formula  symmetry  system  method  remark  result
Co<sub>4</sub>NiCu  F-43m  -  r2SCAN meta-GGA  -  enthalpy of formation 0.23 eV per atom
NiCuScY  F-43m  -  DFT (PBEsol)  -  Debye temperature from elastic wave velocities 288.6 K
InCuMg  F-43m  -  PET-OMAD-S (machine-learned potential)  -  V/N 19.8 Å³/atom
CoGeSi  P21/m  -  r²SCAN-L  doubtful: it includes the strain energy of another functional's geometry  enthalpy of formation -0.06 eV per atom
chlorine monofluoride  P2<sub>1</sub>/c  -  DD-r²SCANH  -  calculated electronic band gap 6.93 eV
CuAu-ordered GaAlN<sub>2</sub>  P-4m2  superlattice with 1/1 periodicity  PET-OMat-S (machine-learned potential)  -  average lattice thermal conductivity at 300 K 121.4 W/m-K; basal-plane (⊥ c) lattice thermal conductivity at T = 300 K 133.9 W/m-K; c-axis κ<sub>lat</sub> at 300 K 96.57 W/m-K; directionally averaged lattice thermal conductivity at 300 K without isotope scattering 129.6 W/m-K
Li2SOH2  Pmn21  -  r²SCAN+rVV10  -  enthalpy of formation -1.26 eV per atom
CaLu2AlO  P4/mmm  on the lattice of CaY2AlO  DFT (PBEsol)  -  ρλ product along [001] 21.81 10⁻¹⁶ Ω m²